Calculations on hexagonal MoTe2(0001)/BeSe(111)A with r2SCAN+rVV10 yield a work of separation W_sep of 0.40 J m-2, a shortest nearest-neighbour distance across the interface of 2.85 Å and an interfacial dipole energy of -0.66 eV.

Calculations on the Ru(0001)/HfSiO4(100) interface with r2SCAN+rVV10 (remark: this method failed a lab check: a work of adhesion's change between two substrates) yield a work of separation W_sep of 1.26 J m-2, an adhesion work (no more than twice the surface energy of the metal) of 1.26 J m-2 and a contact angle (CA) of 128 degrees.

Calculations on Ti3Al(0001)/CaF2(111) with r2SCAN+rVV10 (remark: this method failed a lab check: work of separation) yield a work of separation W_sep of 0.96 J m-2.

With r2SCAN+rVV10, we obtain for CuZn(110) on PtSi(111) (MnP structure) a work of separation W_sep of 2.55 J m-2, an adhesion work (no more than twice the surface energy of the metal) of 2.55 J m-2, a contact angle (CA) of 55 degrees and an interface spacing of 1.75 Å.

Calculations on Sb2Te(0001)/Nb2O5(100) with r2SCAN+rVV10 (remark: this method failed a lab check: work of separation) yield a work of separation W_sep of 0.33 J m-2.

With r2SCAN+rVV10, we obtain for Al3Sc(111) on HfGeO4(001) (scheelite structure) (remark: this method failed its lab check) a work of separation W_sep of 1.49 J m-2, an adhesion work (no more than twice the surface energy of the metal) of 1.49 J m-2 and a contact angle (CA) of 90 degrees.

With r2SCAN+rVV10, we obtain for InTe(111)/hexagonal CdSe(0001)A (remark: this method failed a lab check: work of separation) a work of separation W_sep of 0.62 J m-2.

Calculations on the K(110)/MgB2(10−11) interface with r2SCAN+rVV10 yield a work of separation W_sep of 0.77 J m-2, an adhesion work (no more than twice the surface energy of the metal) of 0.26 J m-2, a contact angle (CA) of 0 degrees and an interface spacing of 2.61 Å.

With r2SCAN+rVV10, we obtain for Pm-3m NdHg(100) on Pnma MoO3(100) (remark: this method failed a lab check: work of separation) a work of separation W_sep of 4.62 J m-2.

With r2SCAN+rVV10, we obtain for Tm(0001)/MoSi2(110) a work of separation W_sep of 3.62 J m-2, a shortest nearest-neighbour distance across the interface of 2.72 Å and a ΔΦ (Tm relative to MoSi2) of -0.57 eV.

With r2SCAN+rVV10, we obtain for I4/m Ti4O5(001) on Pm-3m ScPt3(100) a work of separation W_sep of 3.93 J m-2, a shortest nearest-neighbour distance across the interface of 2.38 Å and a ΔΦ (Ti4O5 relative to ScPt3) of -3.15 eV.

With r2SCAN+rVV10, we obtain for SiTe2(0001)/AlAs(110) (remark: this method failed a lab check: work of separation) a work of separation W_sep of 0.33 J m-2.

Calculations on rhombohedral LaAlO3(0001)/K3Sb(0001) with r2SCAN+rVV10 yield a work of separation W_sep of 0.73 J m-2, a shortest nearest-neighbour distance across the interface of 2.71 Å and an interfacial dipole energy of 0.22 eV.

With r2SCAN+rVV10, we obtain for Pnma GdGaO3(110) on R-3m Cs2O(0001) a work of separation W_sep of 0.70 J m-2, a shortest nearest-neighbour distance across the interface of 2.03 Å and an interfacial dipole energy of 1.80 eV.

Calculations on the Sn(100)/B2O3(01−11) interface with r2SCAN+rVV10 (remark: this method failed a lab check: a work of adhesion's change between two substrates) yield a work of separation W_sep of 0.22 J m-2, an adhesion work (no more than twice the surface energy of the metal) of 0.22 J m-2 and a contact angle (CA) of 129 degrees.

Calculations on tetragonal YSi2(101)/Tb2O2Te(102) with r2SCAN+rVV10 (remark: this method failed a lab check: work of separation) yield a work of separation W_sep of 1.20 J m-2.

With r2SCAN+rVV10, we obtain for CrSb(10-10)/Zr(0001) a work of separation W_sep of 2.78 J m-2, a shortest nearest-neighbour distance across the interface of 2.87 Å and a ΔΦ (CrSb relative to Zr) of 0.52 eV.

With r2SCAN+rVV10, we obtain for Pnma Sb2S3(100) on Fm-3m CaF2(110) a work of separation W_sep of 0.28 J m-2, a shortest nearest-neighbour distance across the interface of 2.82 Å and an interfacial dipole energy of 0.63 eV.

Calculations on MoP(10-10)/TeO2(110) with r2SCAN+rVV10 (remark: this method failed a lab check: work of separation) yield a work of separation W_sep of 0.69 J m-2.

Calculations on Cmc21 MoP2(010) on P43212 ZnP2(001) with r2SCAN+rVV10 (remark: this method failed a lab check: work of separation) yield a work of separation W_sep of 1.00 J m-2.

Calculations on Ni(111) on K-ended KMgF3(001) (cubic perovskite structure) with r2SCAN+rVV10 (remark: this method failed a lab check: a work of adhesion's change between two substrates) yield a work of separation W_sep of 0.34 J m-2, an adhesion work (no more than twice the surface energy of the metal) of 0.34 J m-2 and a contact angle (CA) of 150 degrees.

With r2SCAN+rVV10, we obtain for the Ir(111)/Re-terminated ReB2(0001) interface a work of separation W_sep of 5.68 J m-2, an adhesion work (no more than twice the surface energy of the metal) of 5.68 J m-2, a contact angle (CA) of 17 degrees and an interface spacing of 2.23 Å.

Calculations on CdSnAs2(110)/FeSi(110) with r2SCAN+rVV10 yield a work of separation W_sep of 2.15 J m-2, a shortest nearest-neighbour distance across the interface of 2.37 Å and an interfacial dipole energy of -0.81 eV.

Calculations on P6/mmm SrAg5(10-10) on P21/c ZrO2(110) with r2SCAN+rVV10 (remark: this method failed a lab check: work of separation) yield a work of separation W_sep of 1.29 J m-2.